| crystal | space group | case | functional | remark | result |
|---|---|---|---|---|---|
| Pb7S2Se2Te3 | C2/m | neutral lead-on-sulfur antisite defect (Pb_S), 42 atoms/cell | r²SCAN | - | mean radial displacement of the defect's first coordination shell (positive outward) 0.137 angstrom; largest host-atom relaxation distance 0.303 angstrom |
| Li5CuO4 | - | (100) film, ≈10-Å-thick layer with the outermost Li substituted by Na, indices in the ordered crystal's lattice basis | rev-vdW-DF2 | - | electron affinity χ 1.37 eV |
| PtSeTe | C2/m | S substituting for Se (site 2 of 2), 1 in 12 | HSE06+D3(BJ) | - | density of states N(E) averaged over approximately EF ± 0.4 eV 0.241 states/eV per atom |
| YPdAs | P31m | neutral vacancy on the arsenic sublattice (V_As) (next to 3 Pd and 6 Y), 27 atoms/cell | LDA | doubtful | M_tot per cell 0.000 μ_B; maximum site-projected spin moment 0.000 μ_B |
| Y3ScAg2 | P4/mmm | (101) slab, film thickness 13.6 Å | r2SCAN+D3(BJ)-ATM | - | theoretical energy band gap 0.00 eV |
| Au6AgSn8 | R-3 | (0001) slab, film thickness 12.5 Å | rev-vdW-DF2 | - | theoretical energy band gap 0.00 eV |
| Mg3Y3Au2Al | P-62m | - | HSE06 | - | density of states N(E) averaged over approximately EF ± 0.4 eV 0.501 states/eV per atom |
| V2IrTe6 | C2/m | - | HSE06 | doubtful: it includes the strain energy of another functional's geometry | formation energy per atom -0.48 eV per atom |
| TiAu2 | I4/mmm | - | PBEsol+DMFT | - | largest screened d-shell local moment in the paramagnetic phase 0.424 μ_B; largest equal-time local magnetic moment of any d shell 1.687 μ_B |
| ZrSnTe4 | Cmc2_1 | - | PET-MAD-S 1.6+D3(BJ) (machine-learned potential) | - | arithmetic mean of the Voigt and Reuss shear moduli 15.96 GPa; isotropic Young's modulus in the Voigt–Reuss–Hill (VRH) scheme 38.99 GPa; Poisson's ratio (Voigt–Reuss–Hill average) 0.221 |
| Ta2WMoS8 | P3m1 | yttrium dopant on a tantalum site (Y_Ta) (site 1 of 2), 1 of 6 replaced | r2SCAN+rVV10 | - | substitution energy E_sub 0.48 eV |
| Y6Al2C | - | (111) film, about 11 Å thick (on the ordered crystal's own axes), with In for the outermost Al | HSE06 | - | work function 3.56 eV |
| SrRh2SiGe | Cmme | Sb substituting for Si, 1 in 6 | r2SCAN+SOC | doubtful: it includes the strain energy of another functional's geometry | substitution energy E_sub 0.60 eV |
| Ti4TaAl2C3 | R3m | chlorine dopant on a carbon site (Cl_C) (site 3 of 3), 1 of 12 replaced | r²SCAN | - | density of states N(E) averaged over approximately EF ± 0.4 eV 0.359 states/eV per atom |
| Ag6InSb | P4/mmm | neutral vacancy on the antimony sublattice (V_Sb), relative to the pure elements, supercell of 32 atoms | PET-MAD-S 1.6 (machine-learned potential) | - | formation enthalpy 0.92 eV |
| TaTi4C5 | I4/m | silicon dopant on a carbon site (Si_C) (next to 2 Ta and 4 Ti), 1 of 15 replaced | PBEsol | - | density of states N(E) averaged over approximately EF ± 0.4 eV 0.245 states/eV per atom |